Simulation summary

With transition-state theory on rev-vdW-DF2//r²SCAN+rVV10 (no better than guessing on published processes), we obtain for the initial uptake of bis(acetylacetonato)dicarbonylruthenium with no inhibitor on oxidised-Co model wurtzite CoO(0001) with 5.7 bridging OH per nm² relative to amorphous SiO₂ with 4.1 OH per nm² (precursor at 10 Pa) (remark: this method missed its lab check on sticking probabilities; first steps on ideal surfaces, not a film's selectivity; one patch of a glass that a learned potential made; the limits are for a further step that takes 1 s or no time; the slab has a lower form; this approach missed its lab check on selectivity; this method nearly closes the oxide's gap; uptake on SiO2 is rough; uptake on oxidised Co may be too low) a lower end of the estimated range of log10 of the oxidised Co versus SiO₂ uptake-rate ratio at 150 °C of -2.0, a lower end of the estimated range of log10 of the oxidised Co versus SiO₂ uptake-rate ratio at 250 °C of 1.5, a lower end of the estimated range of log10 of the oxidised Co versus SiO₂ uptake-rate ratio at 350 °C of -1.6, an upper bound of the log10 uptake-rate ratio of oxidised Co to SiO₂ at 150 °C of 3.9, an upper bound of the log10 uptake-rate ratio of oxidised Co to SiO₂ at 250 °C of 3.0 and an upper bound of the log10 uptake-rate ratio of oxidised Co to SiO₂ at 350 °C of 1.8.